Computed values

An In atom (neighbours O at 2.10, 2.11, 2.14 and 2.15 Å; H at 1.86 Å; nearest metal Zn at 3.03 Å; 1.86 Å from the defect) at interstitial H (charge -1; as H on metal; nearest metals In at 1.9 Å, In at 2.3 Å, Ga at 3.2 Å, In at 3.2 Å and In at 3.3 Å) in reduced-density amorphous InGaZnO₄ (ρ = 5.53 g cm⁻³) was studied in r²SCAN ΔSCF (remark: not checked against measurements; a learned potential made the glass; usually not the lowest form at this charge; without the cell's charged background, about 0.2 eV higher per unit of positive charge), where its core-level In 3d binding-energy shift (relative to its element's mean in the defect-free film) equals -0.68 eV.